First-principles data

Ti6ZrMoC4 [R3m] by SOGGA -> calculated band gap 0.00 eV
silver zinc hafnium telluride (Ag2ZnHfTe4) [I-42m, no. 121] by DFT-HSE06 -> calculated band gap 1.33 eV
2H-SnS2 [P-3m1, no. 164] by rev-vdW-DF2 -> calculated band gap 1.16 eV [measured: band gap 2.3 eV (hexagonal)]
ordered In0.5Ga0.5P0.5Sb0.5 [Pmn21, no. 31], on the lattice of InGaAsSb by DFT-HSE06 -> calculated band gap 0.00 eV
barium lanthanum tin oxide (BaLa2SnO6) [R3, no. 146] by DFT-HSE06 -> calculated band gap 4.77 eV
zirconium tin telluride (ZrSn2Te6) [P-31m, no. 162] by HISS -> calculated band gap 0.00 eV
thallium palladium mercury chloride (Tl2PdHgCl6) [C2/m, no. 12], +3% shear strain between [001] and [010] by DFT-HSE06 -> calculated band gap 2.83 eV
Sr2Ta2O7 [Cmcm], at 20 GPa by DFT-HSE06 -> calculated band gap 4.06 eV [measured: Sr2Ta2O7 (Cmcm) at ambient pressure: band gap 4.5 eV]